Within LDA, HfN [P6₃/mmc, No. 194] (lattice parameters set to NbN values) is found to have a density of states within about 0.2 eV of the Fermi level of 0.289 states/eV per atom and a mean Fermi velocity of 5.530 10⁵ m/s. Within WC, GaPtY [P6̄2m, No. 189] is found to have a density of states within about 0.2 eV of the Fermi level of 0.672 states/eV per atom. Ge₃C [P6₃mc, No. 186] (under biaxial strain of +2.25% in the (0001) plane) was studied in PBE, where its density of states within about 0.2 eV of the Fermi level equals 0.135 states/eV per atom, its energy relative to the unstrained cell equals 8.847 meV/atom and its mean in-plane stress, positive in tension equals 3.717 GPa. Within AM05+SOC, CaC2-type LuC₂ is found to have a density of states within about 0.2 eV of the Fermi level of 0.227 states/eV per atom and a mean Fermi velocity of 10.26 10⁵ m/s. Within PBEsol, alpha-Sr2VO4 [I4/mmm] (+1.5% biaxial strain in the (110) plane, other dimensions held) is found to have a density of states within about 0.2 eV of the Fermi level of 0.337 states/eV per atom, a spin polarisation near the Fermi level of 83.08 %, a largest spin moment on one atom of 0.598 μB, an energy relative to the unstrained cell of 5.731 meV/atom and a mean in-plane stress, positive in tension of 4.703 GPa. TiHf₂Se₄Te₂ [P3m1, No. 156] (under biaxial strain of +1.6% in the (0001) plane) was studied in LDA (remark: doubtful), where its density of states within about 0.2 eV of the Fermi level equals 0.206 states/eV per atom. Within PBE+SOC, ZrVSi2 [R-3m] is found to have a density of states within about 0.2 eV of the Fermi level of 0.842 states/eV per atom and a mean Fermi velocity of 2.896 10⁵ m/s. Within PBE+D3(BJ), RbLiCu2Br6 [I-4m2] (at 1.5 GPa) is found to have a density of states within about 0.2 eV of the Fermi level of 0.208 states/eV per atom. Within PBE, TiSSe [P6̄m2, No. 187] (remark: doubtful) is found to have a density of states within about 0.2 eV of the Fermi level of 0.358 states/eV per atom. Fe₃Mn₂ [Fmmm, No. 69] (under biaxial strain of -2.4% in the (001) plane) was studied in optB88-vdW, where its density of states within about 0.2 eV of the Fermi level equals 1.222 states/eV per atom, its spin polarisation near the Fermi level equals 36.77 % and its largest spin moment on one atom equals 2.004 μB. Within rSCAN, WTa₂Ge₆ [C222, No. 21] (-3% [100] uniaxial strain) is found to have a density of states within about 0.2 eV of the Fermi level of 0.279 states/eV per atom. Ti₂SiGe [Pmmm, No. 47] was studied in r2SCAN, where its density of states within about 0.2 eV of the Fermi level equals 0.521 states/eV per atom.